The initial uptake of tricarbonyl(trimethylenemethane)ruthenium after the inhibitor acetylacetone (enol) (100 Pa; a layer with a one-molecule gap in each cell wherever it stays) on bare (100) face of TiN vs. amorphous SiO2 with 4.1 OH per nm² (precursor pressure of 10 Pa) was studied in transition-state theory on optB88-vdW//r²SCAN+rVV10 (no better than guessing on published processes) (remark: r2SCAN+rVV10 missed its lab check on sticking probabilities; first steps on ideal surfaces, not a film's selectivity; one patch of a glass that a learned potential made; the limits are for a further step that takes 1 s or no time; the reference surface relaxed to a lower form; the slab has a lower form; this approach missed its lab check on selectivity; uptake on TiN(100) may be too low), where its lower limit of log10(uptake rate on TiN(100) / uptake rate on SiO2) at 250 °C equals -20.1, its lower limit of log10(uptake rate on TiN(100) / uptake rate on SiO2) at 350 °C equals -17.0, its upper bound of the log10 uptake-rate ratio of TiN(100) to SiO2 at 250 °C equals -17.8 and its upper bound of the log10 uptake-rate ratio of TiN(100) to SiO2 at 350 °C equals -13.1.